DFT results

| formula | space group | system | experiment | functional | calculated E_g (direct) [eV] |
|---|---|---|---|---|---|
| TiBaO3 | Amm2, orthorhombic | ε_biax = +2% in the (100) plane | unstrained TiBaO3 (tetragonal, P4mm): smallest direct gap = 3.05 eV (single crystal, 298 K, from k^2 extrapolation, optical absorption edge) | GW (G0W0@PBE) | 4.620 |
| Ga4Te2SeS | P3m1 | -1.2% biaxial strain in the (0001) plane | - | PBEsol0 | 1.639 |